* clean Cu(111), O atom (in CO; bonded to C) of the adsorbed product of the step Ni(CO)4 → Ni(CO)3* + CO*, coverage 1.14 per nm²: PBEsol ΔSCF on r2SCAN+rVV10 geometries (remark: not checked against measurements; the product may have lower forms) O 1s binding energy shift relative to O bonded to C in gas-phase Ni(CO)₄ (work function of the adsorbate-free surface added) -3.99 eV
* amorphous mixed oxide of indium, gallium and zinc in the atomic proportions 5:1:6, O atom (of a hydroxyl; neighbours Zn at 2.04 Å (which has 4 O), Zn at 2.22 Å (5 O), In at 2.52 Å (6 O); H at 0.970 Å; 0.97 Å from the defect) at interstitial H (charge +1; as a hydroxyl; nearest metals Zn at 2.4 Å, Ga at 2.6 Å, Zn at 2.6 Å, Zn at 2.7 Å and In at 2.8 Å): HSE06 ΔSCF on r2SCAN geometries (remark: a learned potential made the glass; without the cell's charged background, about 0.2 eV higher per unit of positive charge) O 1s core-level shift (CLS) from the mean O binding energy in the pristine film 1.53 eV